| compound | functional | remark | product ρλ of resistivity and mean free path (constant mean free path) [×10⁻¹⁶ Ω m²] |
|---|---|---|---|
| A15 triniobium aluminide | TASK | not checked against measurements; the lattice has imaginary phonons at 295 K in one or more functionals | 7.92 |